Task: estimate the PBEsol result for Zn4GeSiO8 [I-4] (ε_[100] = +3%, uniaxial).
Answer: energy difference ΔE with respect to the unstrained lattice 2.156 meV/atom and uniaxial stress (tension positive) 2.115 GPa

Task: estimate the r2SCAN result for Cd5ZnS3Se3 [P3m1] (biaxial ε∥ = +0.5%, (0001) plane).
Answer: energy difference ΔE with respect to the unstrained lattice 0.229 meV/atom and average in-plane stress (tensile positive) 0.423 GPa

Q: What does PBEsol+D3 give for aluminum chloride (AlCl3) [C2/m] (biaxial ε∥ = -1%, (001) plane)?
A: The energy difference ΔE with respect to the unstrained lattice is 2.010 meV/atom and the average in-plane stress (tensile positive) is -1.064 GPa.

Task: estimate the PBE result for BaPbSn2O6 [Amm2] (biaxial ε∥ = +1%, (001) plane).
Answer: energy difference ΔE with respect to the unstrained lattice 2.139 meV/atom and average in-plane stress (tensile positive) 2.562 GPa

Q: What does SevenNet-0 (machine-learned potential) give for LaYCo4P4 [C2/m] (biaxial ε∥ = +2%, (001) plane)?
A: The energy difference ΔE with respect to the unstrained lattice is 6.646 meV/atom and the average in-plane stress (tensile positive) is 3.491 GPa.

Task: estimate the SevenNet-0 (machine-learned potential) result for copper cobalt tin sulfide (Cu2CoSnS4) [Fmm2] (ε_[001] = +3%, uniaxial).
Answer: energy difference ΔE with respect to the unstrained lattice 1.913 meV/atom and uniaxial stress (tension positive) 1.075 GPa

Q: What does PBEsol give for rhombohedral barium titanate (+1.6% uniaxial deformation along [0001], cell otherwise fixed)?
A: The energy difference ΔE with respect to the unstrained lattice is 2.145 meV/atom and the uniaxial stress (tension positive) is 3.611 GPa.

Task: estimate the PBEsol result for Cd3HgS3Se [Pm] (ε_[001] = +3%, uniaxial).
Answer: energy difference ΔE with respect to the unstrained lattice 3.273 meV/atom and uniaxial stress (tension positive) 1.471 GPa